formula & symmetry & case & method & result \\
\hline
trigonal Fe2Ni3 & P-3m1, no. 164 & biaxially strained by -1.5% in the (0001) plane & PBE & density of states within about 0.2 eV of the Fermi energy 1.144 states/eV per atom; spin polarisation in the vicinity of the Fermi level -60.35 %; largest single-site spin moment (m_max) 2.488 μB; strain energy 6.801 meV per atom; average in-plane normal stress (+ tensile, − compressive) -6.045 GPa \\
cubic SbPt7 & Fm-3m, no. 225 & - & AM05 & density of states within about 0.2 eV of the Fermi energy 1.081 states/eV per atom \\